Q: What does r2SCAN+rVV10 give for Pd substituting for Rh (next to 2 Cu, 6 Mg and 6 Rh) in Mg5Rh6Cu (C2/m) (1 in 12)?
A: The substitutional energy is -0.70 eV.

Task: estimate the PET-OMAD-S (machine-learned potential) result for monoclinic In2Al5GaP6Sb2 (Pm, No. 6).
Answer: isotropic shear modulus μ (Hill approximation) 32.20 GPa, Hill Young's modulus EH 83.44 GPa, highest zone-center phonon frequency of the computed cell 426.9 cm-1, mixing enthalpy with respect to R3m InAl3P3Sb and R3m InGa3P3Sb -11.50 meV per atom, Poisson's ratio νH in the Hill approximation 0.296 and HV (empirical estimate) 4.862 GPa

Q: What does PBEsol give for Sr on the Y site in rhombohedral CaY2Al9 (R-3m, No. 166) (1 out of 8)?
A: The near-Fermi-level density of states (DOS, window half-width ≈ 0.4 eV) is 0.456 states/eV per atom.

Task: estimate the HSEsol+SOC result for the (100) surface of CsTiSeS2 (P-1) (21.5 Å film).
Answer: calculated lowest direct band-gap energy E_dir 1.794 eV